Computed values

| crystal | symmetry | case | functional | remark | result |
|---|---|---|---|---|---|
| Mn5Si3 | P63/mcm | +2% uniaxial strain along [11-20] | DFT-PBE | - | density of states N(E) averaged over approximately E_F ± 0.4 eV 1.160 states/eV per atom |
| Bi-IV | Cmce | - | DFT-PBE | - | density of states N(E) averaged over approximately E_F ± 0.4 eV 0.566 states/eV per atom; relative energy vs. the C2/m polymorph 28.76 meV per atom |
| chromium molybdenum oxide (Cr₂MoO₉) | Cmmm | under an applied pressure of 5 GPa | DFT-PBE | doubtful | density of states N(E) averaged over approximately E_F ± 0.4 eV 0.344 states/eV per atom |
| CdGeAs2 | Amm2 | +2% biaxial strain in the (001) plane | RPBE | - | density of states N(E) averaged over approximately E_F ± 0.4 eV 0.302 states/eV per atom |
| intermetallic Mn₃FeNi₁₂ | P4/mmm | biaxially strained by +1.5% in the (001) plane | RPBE | - | density of states N(E) averaged over approximately E_F ± 0.4 eV 0.874 states/eV per atom; spin polarization P close to the Fermi level -3.28 %; largest local spin magnetic moment μ_spin 3.207 Bohr magnetons |
| intermetallic Fe₂PtPd | P4/mmm | in the ferromagnetic phase | PW91 | - | density of states N(E) averaged over approximately E_F ± 0.4 eV 0.722 states/eV per atom; spin polarization P close to the Fermi level -43.75 %; largest local spin magnetic moment μ_spin 2.907 Bohr magnetons |
| Mg₂Sr Laves phase | - | - | optB88-vdW | - | density of states N(E) averaged over approximately E_F ± 0.4 eV 0.746 states/eV per atom |
| IrCu3Al8 | C222 | +3% biaxial strain in the (010) plane | MS2 | - | density of states N(E) averaged over approximately E_F ± 0.4 eV 0.386 states/eV per atom |